Simulation summary

K<sub>5</sub>AuO<sub>2</sub>I<sub>2</sub> (Pbam, No. 55); r2SCAN+rVV10; averaged K self-IFC 37 N/m; averaged Au self-IFC 200 N/m; averaged O self-IFC 124 N/m; averaged I self-IFC 36 N/m
low-temperature libethenite (Cu<sub>2</sub>(PO<sub>4</sub>)(OH)); r2SCAN; averaged Cu self-IFC 197 N/m; averaged H self-IFC 274 N/m; averaged P self-IFC 946 N/m; averaged O self-IFC 347 N/m
ordered ZnSe<sub>0.75</sub>S<sub>0.25</sub> (P-43m, No. 215); r2SCAN; averaged Zn self-IFC 102 N/m; averaged Se self-IFC 146 N/m; averaged S self-IFC 140 N/m
RbPd<sub>2</sub>O<sub>3</sub> (R-3m, No. 166); r2SCAN; averaged Rb self-IFC 47 N/m; averaged Pd self-IFC 384 N/m; averaged O self-IFC 210 N/m
W<sub>2</sub>OF<sub>8</sub> (P1, No. 1); r2SCAN+U+rVV10; averaged W self-IFC 756 N/m; averaged O self-IFC 298 N/m; averaged F self-IFC 176 N/m
Ba<sub>2</sub>TiS<sub>4</sub> (Pnma, No. 62); r2SCAN+rVV10; averaged Ba self-IFC 58 N/m; averaged Ti self-IFC 339 N/m; averaged S self-IFC 113 N/m
MgTe (P4<sub>2</sub>/mnm, No. 136); r2SCAN+rVV10; averaged Mg self-IFC 79 N/m; averaged Te self-IFC 92 N/m
Ag<sub>2</sub>SeO<sub>4</sub> (I-42m, No. 121); r2SCAN; averaged Ag self-IFC 59 N/m; averaged Se self-IFC 859 N/m; averaged O self-IFC 232 N/m
Ba<sub>2</sub>IrO<sub>4</sub> (I4<sub>1</sub>/acd, No. 142); r2SCAN; averaged Ba self-IFC 108 N/m; averaged Ir self-IFC 485 N/m; averaged O self-IFC 133 N/m
Gd<sub>2</sub>GeO<sub>5</sub> (C2/c, No. 15); r2SCAN; averaged Gd self-IFC 222 N/m; averaged Ge self-IFC 600 N/m; averaged O self-IFC 216 N/m
La2 Ni1 O6 Ru1 (P21/c); r2SCAN+U; averaged La self-IFC 164 N/m; averaged Ni self-IFC 187 N/m; averaged Ru self-IFC 482 N/m; averaged O self-IFC 155 N/m
Mg<sub>4</sub>TiN<sub>4</sub> (P-1, No. 2); r2SCAN; averaged Mg self-IFC 156 N/m; averaged Ti self-IFC 475 N/m; averaged N self-IFC 231 N/m
SiNF (Pmn2<sub>1</sub>, No. 31); r2SCAN+rVV10; averaged Si self-IFC 664 N/m; averaged N self-IFC 491 N/m; averaged F self-IFC 220 N/m
La<sub>4</sub>O<sub>4</sub>Se<sub>3</sub> (Amm2, No. 38); r2SCAN; averaged La self-IFC 179 N/m; averaged O self-IFC 126 N/m; averaged Se self-IFC 81 N/m
Sr<sub>9</sub>Ni<sub>7</sub>O<sub>21</sub> (R-3c, No. 167); r2SCAN+U; averaged Sr self-IFC 118 N/m; averaged Ni self-IFC 453 N/m; averaged O self-IFC 187 N/m
CaV<sub>2</sub>O<sub>4</sub> (C222<sub>1</sub>, No. 20); r2SCAN+U; averaged Ca self-IFC 160 N/m; averaged V self-IFC 286 N/m; averaged O self-IFC 195 N/m
Cr2SiO4 (Fddd); r2SCAN+U; averaged Cr self-IFC 205 N/m; averaged Si self-IFC 715 N/m; averaged O self-IFC 298 N/m
B2 KF; r2SCAN; averaged K self-IFC 51 N/m; averaged F self-IFC 43 N/m
BiInO<sub>4</sub> (P2/c, No. 13); r2SCAN; averaged Bi self-IFC 421 N/m; averaged In self-IFC 241 N/m; averaged O self-IFC 188 N/m
Mg<sub>2</sub>Ga<sub>2</sub>SeS<sub>4</sub> (P-3m1, No. 164); r2SCAN+rVV10; averaged Mg self-IFC 92 N/m; averaged Ga self-IFC 175 N/m; averaged Se self-IFC 105 N/m; averaged S self-IFC 141 N/m
Fe<sub>2</sub>Sn(PO<sub>4</sub>)<sub>3</sub> (R-3c, No. 167); r2SCAN+U (remark: Force constants that were fitted to randomly displaced supercells do give a clearly imaginary mode, which these waves may have missed); averaged Fe self-IFC 266 N/m; averaged Sn self-IFC 148 N/m; averaged P self-IFC 966 N/m; averaged O self-IFC 334 N/m
perovskite YCrO<sub>3</sub>; r2SCAN+U; averaged Y self-IFC 223 N/m; averaged Cr self-IFC 376 N/m; averaged O self-IFC 208 N/m
KGe<sub>3</sub>As<sub>3</sub> (Pnma, No. 62); r2SCAN+rVV10; averaged K self-IFC 25 N/m; averaged Ge self-IFC 156 N/m; averaged As self-IFC 142 N/m
CsSn (P-43n, No. 218); r2SCAN; averaged Cs self-IFC 19 N/m; averaged Sn self-IFC 76 N/m
tetragonal NaBH<sub>4</sub> (P4<sub>2</sub>/nmc, No. 137); r2SCAN; averaged Na self-IFC 26 N/m; averaged B self-IFC 502 N/m; averaged H self-IFC 143 N/m
AgVO<sub>3</sub> (P2<sub>1</sub>/m, No. 11); r2SCAN; averaged Ag self-IFC 62 N/m; averaged V self-IFC 639 N/m; averaged O self-IFC 230 N/m
post-perovskite MgGeO<sub>3</sub>; r2SCAN; averaged Mg self-IFC 133 N/m; averaged Ge self-IFC 439 N/m; averaged O self-IFC 249 N/m
alpha-MnMoO4-type CrVO<sub>4</sub> (C2/m, No. 12); r2SCAN+U; averaged Cr self-IFC 334 N/m; averaged V self-IFC 755 N/m; averaged O self-IFC 263 N/m
Rb2CN2 (C2/m); r2SCAN; averaged Rb self-IFC 38 N/m; averaged C self-IFC 821 N/m; averaged N self-IFC 436 N/m
rorisite (CaClF) (P4/nmm, No. 129); r2SCAN; averaged Ca self-IFC 100 N/m; averaged Cl self-IFC 61 N/m; averaged F self-IFC 93 N/m
rammelsbergite (NiAs2) (Pnnm); r2SCAN; averaged Ni self-IFC 194 N/m; averaged As self-IFC 164 N/m
BaNi<sub>2</sub>Si<sub>2</sub> (Cmcm, No. 63); r2SCAN; averaged Ba self-IFC 60 N/m; averaged Ni self-IFC 159 N/m; averaged Si self-IFC 169 N/m